orthorhombic Al2 Gd1 Ni1 (Cmcm)
functional: r2SCAN
spontaneous magnetization: 1.19 T
spin polarization at the Fermi level: -40 %

cubic Cr3 V1 (Fm-3m)
functional: r2SCAN
spontaneous magnetization: 0.11 T
spin polarization at the Fermi level: -57 %

orthorhombic Gd1 O4 Rb5 (Pmmn)
functional: r²SCAN+rVV10
spontaneous magnetization: 0.33 T

MgCr3(SO4)6 (R3)
functional: r²SCAN+U
spontaneous magnetization: 0.22 T

orthorhombic P2 Sc3 (Pnma)
functional: r2SCAN
spontaneous magnetization: 0.11 T
spin polarization at the Fermi level: -14 %

hexagonal Au1 Sb2 Sc6 (P-62m)
functional: r2SCAN
spontaneous magnetization: 0.30 T
spin polarization at the Fermi level: 40 %

Ni21Al2B6 (Fm-3m)
functional: r2SCAN
spontaneous magnetization: 0.079 T
spin polarization at the Fermi level: -33 %

hexagonal Au2 Fe1 Zr6 (P-62m)
functional: r2SCAN
spontaneous magnetization: 0.007 T
spin polarization at the Fermi level: -7 %

tetragonal Fe1 Ir1 Ni1 W1 (I-4m2)
functional: r2SCAN
spontaneous magnetization: 0.60 T
spin polarization at the Fermi level: -14 %

Fr2AmB2O7 (C2/c)
functional: r2SCAN
spontaneous magnetization: 0.16 T

Cs2LiPuBr6 (P-3m1)
functional: r²SCAN+U
spontaneous magnetization: 0.16 T

monoclinic I8 Na2 Np1 (C2/m)
functional: r²SCAN+rVV10
spontaneous magnetization: 0.058 T
spin polarization at the Fermi level: 78 %